{"compound": "NaScZr2N4", "space_group": "R-3m", "method": "DFT-PBEsol", "shear modulus [GPa]": 97, "Young's modulus [GPa]": 239}
{"compound": "rhombohedral cadmium beryllium sulfide Cd3BeS8", "space_group": "R3, rhombohedral", "method": "DFT (r2SCAN)", "shear modulus [GPa]": 23, "Young's modulus [GPa]": 58}
{"compound": "Ni2RhSi6", "space_group": "Immm", "method": "DFT-PBEsol", "shear modulus [GPa]": 63, "Young's modulus [GPa]": 168}
{"compound": "cubic ruthenium gallium germanide Ru4GaGe3", "space_group": "Im-3m, cubic", "method": "DFT (r2SCAN)", "shear modulus [GPa]": 75, "Young's modulus [GPa]": 203}
{"compound": "YCu3O6", "space_group": "C2/m", "method": "r²SCAN+U+rVV10", "shear modulus [GPa]": 52, "Young's modulus [GPa]": 138}
{"compound": "Ti8TaW11N20", "space_group": "P4mm", "method": "DFT (r2SCAN)", "shear modulus [GPa]": 211, "Young's modulus [GPa]": 521}
{"compound": "tetragonal Ga14InSb3As12", "space_group": "I-4, tetragonal", "method": "r²SCAN+rVV10", "shear modulus [GPa]": 43, "Young's modulus [GPa]": 107}
{"compound": "La2PbBi", "space_group": "Cmcm", "method": "DFT (r2SCAN)", "shear modulus [GPa]": 26, "Young's modulus [GPa]": 67}
{"compound": "beta-Mo2N", "method": "DFT-PBEsol", "shear modulus [GPa]": 106, "Young's modulus [GPa]": 287, "experiment": "Mo2N (fcc, Fm-3m): Young's modulus 401 GPa (film, nanoindentation)"}
{"compound": "Ta2CH", "space_group": "P3m1", "method": "DFT (r2SCAN)", "shear modulus [GPa]": 127, "Young's modulus [GPa]": 327}
{"compound": "orthorhombic intermetallic Zr6AgAu2", "space_group": "Fmmm, orthorhombic", "method": "DFT (r2SCAN)", "shear modulus [GPa]": 45, "Young's modulus [GPa]": 121}
{"compound": "tetragonal Ba4Na3SiO", "space_group": "I4/mcm, tetragonal", "method": "r²SCAN+rVV10", "shear modulus [GPa]": 7, "Young's modulus [GPa]": 18}